According to r²SCAN, a (001) slab of Cu3Sn (about 10 Å thick) has a work function φ of 4.43 eV. According to HSEsol, the (110) surface of Ru2GeSi in Fm-3m (4.2 Å film) has a work function φ of 4.82 eV. At the r²SCAN level, the AgAs2(110) surface in P21/c (11.9 Å film) shows a work function φ of 5.07 eV. At the GGA-PBEsol level, the (100) surface of CrFeCo2 in I-4m2 (5.2 Å film) (remark: doubtful) shows a work function φ of 4.68 eV. At the GGA-PBEsol level, the (010) surface of La2AlSi in Amm2 (9.0 Å film) shows a work function φ of 3.05 eV. At the GGA-PBEsol level, the SrIrIn2Ga2(001) surface in Pmma (21.8 Å film) shows a work function φ of 3.12 eV. According to r²SCAN+SOC, the TaZn3(0001) surface in P63/mmc (6.7 Å film) has a work function φ of 4.40 eV. According to GGA-PBEsol, the Fe2IrAl3(110) surface in P4/mmm (6.2 Å film) has a work function φ of 4.90 eV. According to r²SCAN, the (110) surface of RbKAuAs in Ama2 (7.3 Å film) has a work function φ of 2.45 eV. At the HSE level, the ZrNbMn2(110) surface in Fm-3m (4.4 Å film) shows a work function φ of 4.00 eV. According to optB88-vdW, the (110) surface of MgPt2Al in P4/mmm (10.2 Å film) has a work function φ of 4.35 eV. According to rev-vdW-DF2, a (100) film of Sc2Se (about 7 Å thick, with In for the outermost Sc) has a work function φ of 4.42 eV. At the HSE level, the (0001) surface of molybdenum digermanide (MoGe2) in P6222 (9.0 Å film) shows a work function φ of 4.18 eV. According to HISS, the MgRu2Al3(110) surface in P4/mmm (8.7 Å film) has a work function φ of 4.43 eV. At the r²SCAN level, the (10-11) surface of α-Ti in P63/mmc (6.6 Å film) shows a work function φ of 3.87 eV. In experiments on Ti (P63/mmc), the work function is 4.33 eV (approximate). According to GGA-PBEsol, the (101) surface of Sc3GeN in P4/mbm (5.3 Å film) has a work function φ of 2.95 eV. At the WC level, the Sc2W2C3(001) surface in C2/m (10.3 Å film) shows a work function φ of 4.38 eV. According to BEEF-vdW, a (11-20) slab of YScAu2Ga2 (about 9 Å thick, with Hg for the outermost Au) has a work function φ of 4.57 eV. At the r²SCAN+SOC level, the (110) surface of ScIrCoIn in F-43m (4.4 Å film) shows a work function φ of 3.71 eV. According to r²SCAN, a (10-10) slab of YbZnPb (about 8 Å thick, with Cd for the outermost Zn) has a work function φ of 4.23 eV. According to optPBE-vdW, the Rb2WF4Cl2(010) surface in C2/m (12.3 Å film) has a work function φ of 2.96 eV. According to vdW-DF, the Nb2Co2In(100) surface in P4/mbm (10.5 Å film) has a work function φ of 3.75 eV. According to GGA-PBEsol, the FePd3(100) surface in I4/mmm (3.8 Å film) has a work function φ of 4.87 eV. At the HSE12 level, a (100) slab of CaRuP (about 12 Å thick (on the ordered crystal's own axes), with Sr for the outermost Ca) shows a work function φ of 2.76 eV. At the HSE level, the Nb3As2P(010) surface in Imm2 (5.1 Å film) shows a work function φ of 4.69 eV. At the GGA-PBEsol level, the Au3Ag3Ga(0001) surface in P63/m (11.8 Å film) shows a work function φ of 4.96 eV. According to r²SCAN, the Y3RuGa3Ge2(10-10) surface in P-62m (6.0 Å film) has a work function φ of 3.34 eV. At the GGA-PBEsol level, the Y3Cu2(100) surface in Cmmm (6.6 Å film) shows a work function φ of 3.20 eV. According to GGA-PBEsol, the (110) surface of Ti2Fe in I4/mmm (12.5 Å film) has a work function φ of 4.21 eV. According to HSE, As replacing Te (site 1 of 4) in a sheet of Sb2STe2 (1 in 8) (remark: doubtful) has a work function φ of 5.76 eV. According to GGA-PBEsol, the V2CGe(11-20) surface in R3m (7.4 Å film) has a work function φ of 4.08 eV. At the GGA-PBEsol level, the Y2ScIn2(100) surface in P4/mbm (7.8 Å film) shows a work function φ of 3.39 eV.